According to DFT (PBEsol), Ni10SnSi in C2/m has a mixing enthalpy with respect to Cmmm Ni5Sn and Cmmm Ni5Si of 23.45 meV per atom, a Voigt-Reuss-Hill Poisson ratio ν_VRH of 0.345, a longitudinal acoustic velocity (polycrystalline average) of 5.865 km s⁻¹, a polycrystalline transverse sound velocity of 2.853 km s⁻¹ and an elastic Debye temperature θ_D of 428.2 K.